Calculated properties

formula	space group	theory	volume [Å³ per atom]
B4Ge	R-3m	MACE-MPA-0 (machine-learned potential)	9.6